Cs$_{2}$NaInF$_{6}$:Cr³⁺ under a pressure of 6 GPa
functional: our DFT code and PySCF (periodic CASCI)
²E level: 1.937 eV
⁴T2 absorption: 1.880 eV
Stokes shift of ⁴T2: 0.462 eV
emission energy: 1.418 eV

L12 ScAl3 [Pm-3m], (110) surface
functional: r²SCAN+rVV10
work function: 4.05 eV

Ta3N5 [Cmcm], compare: mixture
functional: LDA against the same mixture
energy in LDA above the mixture of its competing phases: 17 meV per atom

Li$_{2}$PdPb [F$\bar{4}$3m, No. 216]
functional: r2SCAN
energy of formation: -0.47 eV/atom